a mean-field microkinetic model on RPBE//rev-vdW-DF2 (worse than guessing on published processes) run on two-step (AB) thermal ALD of Pt on single-crystal Pt(111), A = Pt(CH2CHCH2)2, B = HCHO, doses: 10 Pa for 2 s then 100 Pa for 10 s, with 5 s purges (remark: this model missed its lab check; the precursor already loosens a ligand as it lands; the model has no sink for the precursor's carbon, so any that stays limits growth; unlimited, CVD-like growth from an endless supply of gas, with solid C favoured) finished: net Pt growth per cycle at 200 °C = 0.28 atoms/nm², net Pt growth per cycle at 300 °C = 5.6 atoms/nm², net Pt growth per cycle at 400 °C = 5.7 atoms/nm²
a mean-field microkinetic model on RPBE//rev-vdW-DF2 (worse than guessing on published processes) run on thermal ALD of PtSi on Si-terminated PtSi(011) (axes b < a < c) from Pt(CH3)2(cod), then SiCl4, then H2, doses: 10 Pa for 2 s then 100 Pa for 10 s then 100 Pa for 10 s, with 5 s purges, cod: 1,5-cyclooctadiene (remark: this model missed its lab check; growth from the precursor alone may be false; the model has no sink for the precursor's carbon, so any that stays limits growth; some by-products' volatility is assumed; no growth of PtSi, with solid C favoured; that may be false, as this functional puts deposition too far uphill) finished: net Pt growth per cycle at 300 °C = 0.0055 atoms/nm², net Si growth per cycle at 300 °C = 0.00 atoms/nm²